Calculated properties

PET-OMat-S (machine-learned potential) predicts that Mg2 S3 Se1 Zn2 in P3m1 (in the Cd2Zn2S3Se lattice) has an elastic stiffness coefficient c44 of 18.92 GPa, a Voigt-Reuss-Hill Poisson ratio ν_VRH of 0.274, a longitudinal sound speed in the polycrystalline material of 4.898 km s⁻¹, a S-wave velocity of the polycrystalline material of 2.734 km s⁻¹ and a Θ_D (elastic) of 314.3 K.